Calculated properties

BaSrGaAl (space group Amm2, no. 38) | DFT (r2SCAN) | magnitude of the Sr quadrupole coupling constant 17.0 MHz | highest Sr NQR frequency 2.83 MHz | principal EFG component Vzz at the Ga site -4.91 ×10²¹ V/m² | asymmetry parameter of the electric field gradient at Ga 0.82 | magnitude of the Ga quadrupole coupling constant 20.3 MHz | highest Ga NQR frequency 11.2 MHz
β-NaTiP₂O₇ | r²SCAN+U | titanium 3d occupation number per atom 2.0 | centre of gravity of the occupied Ti 3d states with respect to the top of the valence band -3.33 eV | phosphorus 3p occupation number per atom 1.0 | centre of gravity of the occupied P 3p states with respect to the top of the valence band -7.44 eV | oxygen 2p occupation number per atom 4.9 | centre of gravity of the occupied O 2p states with respect to the top of the valence band -5.28 eV
YCrO₃ (space group Pnma, no. 62) | r²SCAN+U | a-axis hole effective mass 3.4 m_0 | c-axis hole effective mass 4.0 m_0 | mh* (∥ b) 4.3 m_0
RbBa2Mg2F9 (space group R3m) | DFT (r2SCAN) | electron effective mass m* 0.50 m_0
SrPaUS₆ (space group P3̄1c, no. 163) | r²SCAN+rVV10 | on-site magnetic moment m_U 1.17 μB | on-site magnetic moment m_S -0.04 μB
La₃ZnGa (space group Cmcm, no. 63) | DFT (r2SCAN) | E_f -0.39 eV per atom
MoO₂Br₂ (space group Pmm2, no. 25) | r²SCAN+rVV10 | ⟨q_Bader⟩(Mo) 2.54 e | ⟨q_Bader⟩(O) -0.94 e | ⟨q_Bader⟩(Br) -0.33 e
Ta3Zn2N (space group P4132) | DFT (r2SCAN) | average volume of tantalum atoms by Bader partitioning 15.1 Å^3 | average volume of zinc atoms by Bader partitioning 14.4 Å^3 | average volume of nitrogen atoms by Bader partitioning 9.9 Å^3